DFT results

When monoclinic Ni9Pt (space group P2/m) is calculated with r2SCAN (remark: the magnetic order is undecided), the magnetic moment is 0.7 Bohr magnetons per atom.
We ran r²SCAN+D4 on pilsenite (Bi4Te3) (space group R-3m) and found that its magnetic moment is 0.0 Bohr magnetons per atom.
We ran r²SCAN+rVV10 on orthorhombic BeGaAsTe (space group I212121) and found that its magnetic moment is 0.0 Bohr magnetons per atom.
When monoclinic TiAl2 (space group C2/m) is calculated with r2SCAN, the magnetic moment is 0.0 Bohr magnetons per atom.